| Formula | Case | Theory | Remark | Thermodynamic energy threshold E_thr at 0 K [eV] |
|---|---|---|---|---|
| gas-phase dissociative electron attachment e⁻ + EtOH → OEt + H⁻ | parent molecule: ethanol | PBE0-D3(BJ)//ωB97X-D3(BJ) | not checked against measurements; a structure keeps a stray imaginary mode | 3.58 |
| gas-phase ion-pair formation e⁻ + GaH2(OMe) → GaH2⁺ + OCH3⁻ + e⁻ | - | PBE0-D3(BJ)//ωB97X-D3(BJ) | not checked against measurements | 9.46 |
| gas-phase dissociative ionization e⁻ + SiH3CH2SiH2Me → SiH3CH2SiH2⁺ (rearranged) + CH3 + 2 e⁻ | parent molecule: 1,3-disilabutane | PBE0-D3(BJ)//ωB97X-D3(BJ) | not checked against measurements | 10.29 |
| the gas-phase dissociative electron attachment e⁻ + GeCl3(NMe2) → GeCl2(NMe2)⁻ + Cl | - | r2SCAN-D4//ωB97X-D3(BJ) | not checked against measurements | 0.77 |
| gas-phase dissociative ionization e⁻ + ZnMe(NC4H8) → Zn(NC4H8)⁺ + CH3 + 2 e⁻ | ligand: pyrrolidino | PBE0-D3(BJ)//ωB97X-D3(BJ) | not checked against measurements | 10.00 |
| gas-phase dissociative ionization e⁻ + BMe2(NMe2) → BMe2 + NMe2⁺ + 2 e⁻ | - | r2SCAN-D4//ωB97X-D3(BJ) | not checked against measurements; a ground state's spin is unsure; the ion is taken intact, though it has a lower isomer | 13.49 |
| NH3⁺ + Mo(CO) + 2e⁻ fragmentation channel of gas-phase Mo(CO)(NH3) under electron impact | - | PBE0-D3(BJ)//ωB97X-D3(BJ) | not checked against measurements | 11.18 |
| the gas-phase dissociative ionization e⁻ + WH5 → WH4 + H⁺ + 2 e⁻ | - | r2SCAN-D4//ωB97X-D3(BJ) | not checked against measurements | 15.94 |
| electron-attachment-induced OH loss from gas-phase H3PO3 giving HOPHO⁻ | parent molecule: phosphonic acid | PBE0-D3(BJ)//ωB97X-D3(BJ) | not checked against measurements | 3.12 |
| polar dissociation of an isolated SnClI molecule to SnI⁺ and Cl⁻ by electron impact | - | B2GP-PLYP-D3(BJ)//ωB97X-D3(BJ) | not checked against measurements | 7.23 |
| polar dissociation of an isolated GeF2(NH2) molecule to GeF(NH2)⁺ and F⁻ by electron impact | - | PBE0-D3(BJ)//ωB97X-D3(BJ) | not checked against measurements | 9.48 |
| gas-phase dissociative ionization e⁻ + SiH2Ph → SiH2 + Ph⁺ + 2 e⁻ | - | B2GP-PLYP-D3(BJ)//ωB97X-D3(BJ) | not checked against measurements | 11.50 |
| dissociative electron attachment to gas-phase Ir(PH3) giving Ir⁻ + PH3 | - | ωB97M-V//ωB97X-D3(BJ) | not checked against measurements | 0.56 |
| gas-phase dissociative ionization e⁻ + ScCl2(SMe) → ScCl(SMe)⁺ + Cl + 2 e⁻ | - | ωB97M-V//ωB97X-D3(BJ) | not checked against measurements | 11.75 |
| the gas-phase dissociative electron attachment e⁻ + In(tBu)3 → In(tBu)2 + tBu⁻ | - | B2GP-PLYP-D3(BJ)//ωB97X-D3(BJ) | not checked against measurements | 2.23 |
| gas-phase dissociative ionization e⁻ + Et2S → CH3CH2SCH2 + CH3⁺ + 2 e⁻ | parent molecule: diethyl sulfide | r2SCAN-D4//ωB97X-D3(BJ) | not checked against measurements | 13.23 |